Calculated properties

r²SCAN+rVV10 gives an M-phase (P21/c) Hf0.5Zr0.5O2 (-111) film with 6 layers of metal ions and vacuum on both sides (Hf and Zr in alternate planes, bare, doped with 1 Ce for Hf per 44 Å² cell, dopants in the outermost cation layer) (remark: not checked against measurements) a solution energy (taking up fluorite CeO2 and giving off monoclinic HfO2) of -0.171 eV per Ce and a change on doping in the vacuum-level step (face near the dopants minus far face) of -0.43 eV.